| formula | symmetry | theory | formation energy [eV per atom] | measured |
|---|---|---|---|---|
| Ru11TcO48 | P1 | r2SCAN+rVV10 | -0.70 | - |
| Ba8AgTa7O16N8 | P4mm | r2SCAN meta-GGA | -2.33 | - |
| PtSi$_{64}$ | R$\bar{3}$m | r2SCANh | 0.02 | - |
| Fe$_3$Ni$_{12}$Rh | P4/mmm | r2SCAN meta-GGA | -0.09 | - |
| chalcopyrite AgGaTe$_2$ | - | r2SCAN meta-GGA | -0.34 | formation enthalpy -119.6 kJ/mol (298 K, EMF) |
| LuNiGa$_2$ | Cmcm | r2SCAN meta-GGA | -0.68 | - |
| ZrTi3N4 | R-3m | r2SCAN meta-GGA | -1.90 | - |
| NiSn(BO$_3$)$_2$ | R$\bar{3}$ | r2SCAN meta-GGA | -2.11 | - |
| Na$_3$HfNbSi$_3$O$_{12}$ | Cc | r2SCAN+rVV10 | -2.96 | - |
| La$_4$Bi$_2$O$_9$ | P1 | r2SCAN meta-GGA | -2.82 | - |
| KNa$_2$FeO$_3$ | Pnma | r2SCAN+U | -1.70 | - |
| Mg$_2$GaSbN$_4$ | Pc | r2SCAN meta-GGA | -0.58 | - |